Calculated properties

Crystal  Case  Method  Remark  Result
aminated m-HfO2(001) with 3.8 bridging NH2/nm² and 3.8 bridging OH/nm²  reaction O-H* + HfCl4 → O-HfCl3* + HCl at a full inhibitor layer of aniline (bound by aniline + NH2* → C6H6N* + NH3; 3.8 per nm²), 1.06 nm² cell  rev-vdW-DF2//r2SCAN+rVV10  not checked against measurements; from a constrained structure, not a true saddle; the slab has a lower form; the true top may be higher  saddle-point energy relative to the isolated reactants 1.68 eV; E_TS − E_IS, with the adsorbed state as initial state (IS) 2.16 eV; ΔE_TS = E_TS(with inhibitor) − E_TS(without inhibitor), best site on each surface 2.52 eV
bare tungsten(110)  reaction [C6H5O]* + MoCl5 → Cl* + [C6H5O]MoCl4* at a full inhibitor layer of phenol (bound by phenol → C6H5O* + ½ H2; 2.7 per nm²), 1.48 nm² cell  optB88-vdW//r2SCAN+rVV10  not checked against measurements  saddle-point energy relative to the isolated reactants -1.97 eV; energy of the adsorbed products relative to the separated reactants -3.38 eV
bare copper(111)  reaction AlEt3 → AlEt2* + Et* (AlEt3 = triethylaluminium) at a full inhibitor layer of aniline (bound by aniline → C6H6N* + ½ H2; 5.4 per nm²), less one molecule per cell,, 1.48 nm² cell  r2SCAN+rVV10  not checked against measurements; from a constrained structure, not a true saddle  saddle-point energy relative to the isolated reactants 2.31 eV; E_TS − E_IS, with the adsorbed state as initial state (IS) 3.04 eV; ΔE_TS = E_TS(with inhibitor) − E_TS(without inhibitor), best site on each surface 3.62 eV
bare ruthenium(0001)  reaction [C4H9S]* + Si(OH)(OtBu)3 → OH* + [C4H9S]Si(OtBu)3 (Si(OH)(OtBu)3 = tris(tert-butoxy)(hydroxy)silane) at a full inhibitor layer of butanethiol (bound by BuSH → C4H9S* + ½ H2; 5.7 per nm²), less one molecule per cell,, 1.57 nm² cell  rev-vdW-DF2//r2SCAN+rVV10  not checked against measurements; a surface atom is drawn up, over an unknown barrier; an inhibitor lifts off the surface, over an unknown barrier; from a constrained structure, not a true saddle  saddle-point energy relative to the isolated reactants 6.91 eV; E_TS − E_IS, with the adsorbed state as initial state (IS) 7.57 eV
bare TiN(100)  reaction Ru(cymene)(chd) → Ru(chd)* + cymene* (Ru(cymene)(chd) = (1,3-cyclohexadiene)(p-cymene)ruthenium) at a full inhibitor layer of acetylacetone (enol) (bound by Hacac → C5H7O2* + ½ H2; 3.4 per nm²), less one molecule per cell,, 1.78 nm² cell  r2SCAN+rVV10  not checked against measurements; from a constrained structure, not a true saddle  saddle-point energy relative to the isolated reactants 4.43 eV; ΔE_TS = E_TS(with inhibitor) − E_TS(without inhibitor), best site on each surface 4.61 eV
amorphous SiO2 surface with an OH density of 4.1 nm⁻²  reaction [C2F3O2]* + HfCp(NMe2)3 → NMe2* + [C2F3O2]Hf(C5H5)(NMe2)2 (HfCp(NMe2)3 = (cyclopentadienyl)tris(dimethylamido)hafnium) at a full inhibitor layer of CF3COOH (bound by CF3COOH + OH* → C2O2F3* + H2O; 3.4 per nm²), less one molecule per cell,, 1.45 nm² cell  HSE06-D3(BJ)//r2SCAN+rVV10  not checked against measurements; one patch of a glass that a learned potential made; the slab has a lower form  saddle-point energy relative to the isolated reactants 1.02 eV; E_TS − E_IS, with the adsorbed state as initial state (IS) 1.79 eV; energy of the adsorbed products relative to the separated reactants -1.33 eV; reaction energy from the separated reactants to the separated products -0.85 eV